{"compound": "Cs2Ag2HfTe4", "space_group": "C222", "method": "r2SCAN+rVV10", "cesium 5p occupation number per atom": 6.0, "occupied Cs 5p band center relative to the valence band maximum [eV]": -8.68, "silver 4d occupation number per atom": 9.9, "occupied Ag 4d band center relative to the valence band maximum [eV]": -3.91, "hafnium 5d occupation number per atom": 3.0, "tellurium 5s occupation number per atom": 1.8}
{"compound": "UCoSn", "space_group": "P6̄2m", "method": "DFT-r2SCAN", "tin 5s occupation number per atom": 1.2, "normalized first moment of the occupied Sn 5s projected density of states about E_F [eV]": -7.86, "tin 5p occupation number per atom": 2.6, "normalized first moment of the occupied Sn 5p projected density of states about E_F [eV]": -3.03}
{"compound": "C₃H₈N₄O₂", "space_group": "P2₁/c", "method": "r2SCAN+rVV10", "nitrogen 2p occupation number per atom": 3.2, "occupied N 2p band center relative to the valence band maximum [eV]": -4.90}
{"compound": "PdPtAgSb", "space_group": "F4̄3m", "method": "DFT-r2SCAN", "palladium 4d occupation number per atom": 9.5, "normalized first moment of the occupied Pd 4d projected density of states about E_F [eV]": -2.90, "platinum 5d occupation number per atom": 9.2, "normalized first moment of the occupied Pt 5d projected density of states about E_F [eV]": -3.15, "silver 4d occupation number per atom": 9.8, "normalized first moment of the occupied Ag 4d projected density of states about E_F [eV]": -4.76}